Computed values

Ni3CuBe2 in P4/mmm, #123 by DFT (r2SCAN) → closest Ni–Be contact distance 2.21 Å, closest Ni–Cu contact distance 2.48 Å